Task: estimate the r²SCAN result for K2Hg(SeO3)2 [R-3m, No. 166].
Answer: NN Se–O separation 1.70 angstrom, NN Hg–O separation 2.39 angstrom and NN K–O separation 2.80 angstrom